DFT results

crystal	space group	case	functional	result
Nb4Ru2Mo3	P-3m1	-	PBEsol	calculated band gap 0.00 eV
Na2SiMoN4	I-4	+4.5% biaxial strain in the (001) plane	PET-OMAD-S+D3(BJ) (machine-learned potential)	volume per atom 13.6 Å³ per atom